Computed values

r2SCAN shifted to the HSE06 gap gives TiLiKO₃ in Cmcm, orthorhombic an onset of direct absorption at 1 per μm of 5.29 eV, a theoretical onset above band gap of 0.12 eV, an onset of direct absorption at 10 per μm of 5.39 eV, a direct absorption at 589 nm of 0.00 per μm and an efficiency of an ideal solar cell 0.5 μm thick by direct absorption of 0.0 %.

r2SCAN gives LiPdF3 in Immm a formation energy of -2.0 eV per atom.

r2SCAN+rVV10 gives YPbCsO₃ in P2₁/m, monoclinic an electron density of states mass of 2.3 m_e, an effective density of conduction states at 300 K of 8.8e+19 per cm³, a distance to the next conduction band of 0.61 eV, a hole mass of 1.9 m_e, a hole density of states mass of 2.2 m_e and an effective density of valence states at 300 K of 8.1e+19 per cm³.

r2SCAN predicts that KGaSe₂O₈ in C2/m, monoclinic has an electrons per atom (filled shells, Se 4p) of 1.4, a band centre from the valence band top (filled shells, Se 4p) of -5.36 eV, an electrons per atom (filled shells, O 2p) of 4.9 and a band centre from the valence band top (filled shells, O 2p) of -2.24 eV.